Calculated properties

C5H6Br2N2 (space group Cmce) / r²SCAN+rVV10 / gap slope with pressure -19.6 meV/GPa / computed gap slope with log volume 0.26 eV / computed least direct gap slope with log volume 0.22 eV / hydrostatic bulk modulus 13.3 GPa
SbSeS5 (space group P1) / r²SCAN+rVV10 / gap slope with pressure -250 meV/GPa / computed gap slope with log volume 2.20 eV / computed least direct gap slope with log volume 1.95 eV / hydrostatic bulk modulus 8.8 GPa
SrGeP2 (space group I-42d) / r2SCAN meta-GGA / gap slope with pressure -48.4 meV/GPa / computed gap slope with log volume 2.23 eV / computed least direct gap slope with log volume 6.32 eV / hydrostatic bulk modulus 46.1 GPa
Li3GaSiO5 (space group Pna2_1) / r2SCAN meta-GGA / gap slope with pressure 45.7 meV/GPa / computed gap slope with log volume -4.06 eV / computed least direct gap slope with log volume -4.19 eV / hydrostatic bulk modulus 88.9 GPa
C4H5BrN2S (space group Pca21) / r²SCAN+rVV10 / gap slope with pressure 5.1 meV/GPa / computed gap slope with log volume -0.07 eV / computed least direct gap slope with log volume -0.36 eV / hydrostatic bulk modulus 14.3 GPa
Ga7S10 (space group R32) / r2SCAN meta-GGA / gap slope with pressure 95.7 meV/GPa / computed gap slope with log volume -2.55 eV / computed least direct gap slope with log volume -2.53 eV / hydrostatic bulk modulus 26.6 GPa
K9Y3Si12O32F2 (space group P-1) / r2SCAN meta-GGA / gap slope with pressure 66.7 meV/GPa / computed gap slope with log volume -3.87 eV / computed least direct gap slope with log volume -3.88 eV / hydrostatic bulk modulus 58.1 GPa
MgCr2SnSe6 (space group R3) / r2SCAN meta-GGA / gap slope with pressure 16.8 meV/GPa / computed gap slope with log volume -1.20 eV / computed least direct gap slope with log volume -0.92 eV / log moment slope with log volume 0.59 / hydrostatic bulk modulus 71.5 GPa